First-principles data

Task: estimate the MS0 result for AlGa$_3$La$_2$Pd$_4$ [P$\bar{4}$m2, no. 115].
Answer: mean density of states in a window of roughly ±0.4 eV centred on E$_F$ 0.655 states/eV per atom

Task: estimate the PBEsol result for a neutral Xe interstitial (Xe$_{i}$) in Cu$_3$Ga$_4$IrSr$_2$ [P$\bar{4}$m2, no. 115] (30 atoms/cell).
Answer: mean density of states in a window of roughly ±0.4 eV centred on E$_F$ 0.436 states/eV per atom

Q: What does r2SCAN give for Al$_2$Ga$_3$N$_2$P$_2$Sb [Cm, no. 8]?
A: The mean density of states in a window of roughly ±0.4 eV centred on E$_F$ is 0.094 states/eV per atom and the energy of mixing ΔE$_{mix}$ (reference states: Ga$_3$Al$_2$N$_2$P$_3$ and Ga$_3$Al$_2$N$_2$Sb$_3$, both in space group Cm) is 27.31 meV/atom.

Task: estimate the HSE06 result for AuSiSr [P3m1, no. 156].
Answer: mean density of states in a window of roughly ±0.4 eV centred on E$_F$ 0.445 states/eV per atom

Q: What does vdW-DF3-opt2 give for ClI$_3$MoO [Cm, no. 8]?
A: The mean density of states in a window of roughly ±0.4 eV centred on E$_F$ is 0.532 states/eV per atom.

Task: estimate the rVV10 result for a neutral In monovacancy (v$_{In}$) in InNbV$_4$ [F$\bar{4}$3m, no. 216] (24 atoms/cell) (remark: doubtful: the average over energy may be far from the value at the Fermi level itself, and can even change the other way).
Answer: mean density of states in a window of roughly ±0.4 eV centred on E$_F$ 1.337 states/eV per atom

Q: What does r2SCAN give for Ge$_4$MoTaTi$_4$Zr$_2$ [I4mm, no. 107]?
A: The mean density of states in a window of roughly ±0.4 eV centred on E$_F$ is 0.690 states/eV per atom and the energy of mixing ΔE$_{mix}$ (reference states: ZrTi$_2$TaGe$_2$ and ZrTi$_2$MoGe$_2$, both in space group P4mm) is 4.659 meV/atom.

Task: estimate the HISS result for an Au-on-Pt substitution (Au$_{Pt}$) (site 2 of 3) in Pt$_3$Sr [C2/m, no. 12] (1 out of 27).
Answer: mean density of states in a window of roughly ±0.4 eV centred on E$_F$ 0.415 states/eV per atom

Q: What does HSE06 give for a neutral Rh monovacancy (V$_{Rh}$) (site 2 of 3) in La$_2$Rh$_4$Sb$_3$Y [P$\bar{4}$m2, no. 115] (30 atoms/cell)?
A: The mean density of states in a window of roughly ±0.4 eV centred on E$_F$ is 0.509 states/eV per atom.

Q: What does r²SCAN+D3(BJ) give for BiGeY [Cmcm, no. 63] (remark: doubtful)?
A: The mean density of states in a window of roughly ±0.4 eV centred on E$_F$ is 0.326 states/eV per atom.

Task: estimate the BLYP result for a neutral Cu monovacancy (V$_{Cu}$) (13-fold site) in Cu$_3$Ta [P4/mmm, no. 123] (32 atoms/cell).
Answer: mean density of states in a window of roughly ±0.4 eV centred on E$_F$ 0.606 states/eV per atom

Q: What does r²SCAN+rVV10 give for a neutral Te-on-Nb antisite defect (Te$_{Nb}$) in 2H-NbTe$_2$ (24 atoms/cell)?
A: The mean density of states in a window of roughly ±0.4 eV centred on E$_F$ is 0.579 states/eV per atom.

Q: What does WC give for an In-on-Si substitution (In$_{Si}$) (next to 1 Ge, 4 Mo, 4 Si and 1 W) in GeMoSi$_3$W [P4mm, no. 99] (doped with 16.7% indium and biaxially strained by +0.75% in the (001) plane)?
A: The mean density of states in a window of roughly ±0.4 eV centred on E$_F$ is 0.274 states/eV per atom.

Q: What does AM05 give for a neutral Sn-on-Cu antisite defect (Sn$_{Cu}$) (site 1 of 6) in Cu$_{11}$NiSn$_4$ [Pmm2, no. 25] (32 atoms/cell)?
A: The mean density of states in a window of roughly ±0.4 eV centred on E$_F$ is 0.282 states/eV per atom.

Q: What does SCAN give for Pb substituting for In (site 2 of 2) in CaIn2SnTe4 [P2/m] (1 in 8)?
A: The mean density of states in a window of roughly ±0.4 eV centred on E$_F$ is 0.392 states/eV per atom.

Task: estimate the r2SCAN result for a neutral Sb monovacancy (V$_{Sb}$) in PdSb$_2$Ti$_6$ [P31m, no. 157] (27 atoms/cell).
Answer: mean density of states in a window of roughly ±0.4 eV centred on E$_F$ 1.059 states/eV per atom

Q: What does vdW-DF3-opt2 give for C$_3$OZr$_4$ [Cmmm, no. 65]?
A: The mean density of states in a window of roughly ±0.4 eV centred on E$_F$ is 0.264 states/eV per atom.

Task: estimate the HSE06 result for a Co-on-Pd substitution (Co$_{Pd}$) in a sheet of FeO$_6$Pd$_2$ (1 out of 8).
Answer: mean density of states in a window of roughly ±0.4 eV centred on E$_F$ 0.000 states/eV per atom, net magnetic moment of the simulation cell (spin only) 9 Bohr magnetons and max. atomic spin moment m$_s$ 2.924 Bohr magnetons

Task: estimate the GAM result for Ge substituting for Si (next to 8 Mn and 6 Si) in Mn3Si4 [I4/mmm] (1 in 20).
Answer: mean density of states in a window of roughly ±0.4 eV centred on E$_F$ 0.538 states/eV per atom, spin polarization P close to the Fermi level -34.98 %, net magnetic moment of the simulation cell (spin only) 3.939 Bohr magnetons and max. atomic spin moment m$_s$ 0.910 Bohr magnetons

Task: estimate the r²SCAN+D3(BJ) result for In substituting for Ti in HfTiSe3Te [P21/m] (1 in 4) (remark: doubtful: the average over energy may be far from the value at the Fermi level itself, and can even change the other way).
Answer: mean density of states in a window of roughly ±0.4 eV centred on E$_F$ 0.257 states/eV per atom

Task: estimate the mBEEF result for Al$_3$HfNi$_4$ [P4/mmm, no. 123].
Answer: mean density of states in a window of roughly ±0.4 eV centred on E$_F$ 0.508 states/eV per atom

Task: estimate the HSE06 result for a neutral Sc vacancy (next to 11 Sc and 1 Ta) in Sc8Ta [I4/mmm] (27-atom cell).
Answer: mean density of states in a window of roughly ±0.4 eV centred on E$_F$ 0.977 states/eV per atom

Q: What does r2SCAN give for an Al-on-Mn substitution (Al$_{Mn}$) in Ga$_4$Mn [Im$\bar{3}$m, no. 229] (1 out of 8)?
A: The mean density of states in a window of roughly ±0.4 eV centred on E$_F$ is 0.330 states/eV per atom, the spin polarization P close to the Fermi level is 2.98 % and the max. atomic spin moment m$_s$ is 2.116 Bohr magnetons.

Task: estimate the PBEsol result for Mo$_7$V [R$\bar{3}$m, no. 166].
Answer: mean density of states in a window of roughly ±0.4 eV centred on E$_F$ 0.570 states/eV per atom